First-principles data

Formula & Symmetry & System & Theory & Surface energy per unit area [J/m^2] \\
\hline
Er1 Pd1 Sn1 (10-10) & P-62m & terminated by a half-occupied layer of Er1 Pd1 Sn1 over Sn & r²SCAN & 1.29 \\
Ag2 In5 Mg4 (001) & P2/m & terminated by a half-occupied layer of In over MgIn & r²SCAN & 0.65 \\
Cd2 Hg2 Te5 Zn1 (100) & I-4m2 & terminated by Cd2 Hg2 Te5 Zn1 over Cd2 Hg2 Te5 Zn1 & r2SCAN+rVV10 & 0.33 \\
NiSi2 & Cmce & (001) surface, ending in half a plane of Si over Si & r²SCAN & 1.48 \\
B2 La1 Ni1 Ru1 (001) & I-4m2 & terminated by a half-occupied layer of La over B & r²SCAN & 1.54 \\
Au2 In1 (001) & I4/mmm & terminated by Au over In & r²SCAN & 0.96 \\
Nb4 S8 V1 (10-10) & P63/mmc & terminated by a half-occupied layer of Nb over 2 S & r²SCAN & 1.19 \\
RbSb2 & C2/m & (20-1) surface, ending in Rb over Sb & r2SCAN+rVV10 & 0.31 \\